Calculated properties

* bare RuO2(110), surface Ru atom (bonded to 5 O; 1.4 Å below the surface's top heavy atom; one of 6 alike): RPBE ΔSCF on r2SCAN+rVV10 geometries Ru 3d5/2 binding energy shift relative to the substrate peak -0.29 eV
* GaN, La-for-Ga substitution (La$_{\mathrm{Ga}}$), defect charge q = 0, orientation-averaged: r2SCAN + T-matrix and Boltzmann transport (remark: this method missed its lab check) lattice thermal conductivity at 300 K for a defect concentration of 1 × 10¹⁷ cm⁻³ 239 W/m·K, phononic thermal conductivity at 300 K with 1 × 10¹⁸ defects per cubic centimeter 228 W/m·K, lattice heat conductivity for 1 × 10¹⁹ defects per cubic centimeter at 300 K 182 W/m·K, lattice contribution to the thermal conductivity at 300 K with 1 × 10²⁰ defects per cm³ 91.1 W/m·K, k$_{L}$ (300 K, defect conc. 1e21 cm⁻³) 27.9 W/m·K
* the reaction O2* → 2 O* on Rh(111) precovered with 3.0 CH2CHCH2 per nm², 1.01 nm² cell: RPBE//rev-vdW-DF2 (remark: the clean surface's value is doubtful) TS energy shift, covered minus clean surface, gas-referenced 0.06 eV
* gas-phase abstraction pathway from MoOF$_{4}$ + SiH$_{3}$ to MoOF$_{3}$ + SiH$_{3}$F: ωB97X-D3(BJ) reaction entropy ΔS$_{r}$ (298 K, 1 bar) 35.0 J/(mol K), zero-point energy correction to the reaction enthalpy 5.8 kJ/mol
* Co(0001) with adsorbed SiCH₃: r2SCAN+rVV10//rev-vdW-DF2 (remark: the same calculation in rev-vdW-DF2 missed its lab check) formation energy taking CH$_{4}$(g), SiH$_{4}$(g) and H$_{2}$(g) as reference states -0.66 eV
* the gas-phase ligand exchange NbCl5 + Al(C2H5)3 → Nb(C2H5)Cl4 + Al(C2H5)2Cl: CCSD(T)//ωB97X-D3(BJ) (remark: not checked against measurements) heat of reaction ΔH at 298 K -75.9 kJ/mol
* thermal ALD of Mo on Mo(110) from MoOCl3, then CH3CH(CH3)OH, doses: 10 Pa for 2 s then 100 Pa for 10 s, with 5 s purges: a mean-field microkinetic model on RPBE//rev-vdW-DF2 (worse than guessing on published processes) (remark: this model missed its lab check; saturation is unsure, as dense layers rebuild the surface; no growth of Mo; that may be false, as this functional puts deposition too far uphill; not yet steady) net Mo growth per cycle at 200 °C 0.00 atoms/nm²
* 4H-SiC, interstitial B (B$_{\mathrm{i}}$), 4H polytype, charge +2, spin 1/2, about C3v symmetry, nucleus: B with 3 C at 1.66 to 1.67 Å and 3 Si at 2.15 Å, part of the defect and with the most spin: PBEsol on HSE06 geometries isotropic hyperfine parameter a for ¹¹B 207 MHz, ¹¹B anisotropic hyperfine constant b (A∥ = a + 2b) 24.6 MHz, nuclear quadrupole coupling constant of ¹¹B -0.32 MHz, atomic spin population (Voronoi partitioning) 0.370 electrons
* Si(110), with one H on each top Si atom, etch step (*Si)(*SiH)SiF2 + HF(g) + H2O(g) → (*Si)SiF3 + *SiH2 + H2O(g) (HF breaking the Si-Si chain bond, with H2O as the proton's relay; once the site has reacted with 1 HF), 1.25 nm² cell: r2SCAN+rVV10 out-of-plane dipole change per cell at the transition state (relative to the surface before reaction, positive outwards) 0.19 e Å, Hirshfeld atomic charge q(F) of the reacting atom at the TS -0.18 e, Hirshfeld atomic charge q(O) of the reacting atom at the TS -0.12 e, change in supercell dipole along the outward surface normal, from the pre-reaction surface to the post-reaction surface free of gaseous products -0.10 e Å
* one added water molecule (whole or as two hydroxyls) in amorphous In-Zn oxide (In:Zn = 1:3), charge 0, as two hydroxyls, with O bonded to Zn at 1.96 Å, Zn at 2.08 Å, Zn at 2.48 Å, and O bonded to Zn at 2.07 Å, In at 2.16 Å, Zn at 2.37 Å: r2SCAN (remark: a learned potential made the glass) harmonic wavenumber of the highest localised defect vibration (host immobilised) 3774 cm^-1, average net Bader charge on that O -1.27 e
* electron-impact cracking of TiO(OH) gas to TiO⁺ + OH + 2e⁻: B2GP-PLYP-D3(BJ)//ωB97X-D3(BJ) (remark: not checked against measurements) thermodynamic threshold energy at 0 K 11.37 eV
* gas-phase dissociation SnCl2(OiPr)⁻ → SnCl2⁻ + OiPr: ωB97M-V//ωB97X-D3(BJ) (remark: not checked against measurements) E$_{diss}$ at 0 K 3.64 eV